Computed values

Q: What does HSE06 ΔSCF on r2SCAN+rVV10 geometries give for a C atom (bonded to H, O and 2 C) of intact adsorbed AlMe2(OiPr) on α-cristobalite SiO2 (101) with a trimethylsiloxy grafting density of 2.4 nm⁻² and a surface OH density of 2.4 nm⁻² (coverage 0.61 per nm²) (remark: its lab check passed, but had no case like this; one of several forms of this termination)?
A: The C 1s binding energy (referenced to the vacuum level of the adsorbate-free surface, calibrated to one measured line) is 290.40 eV.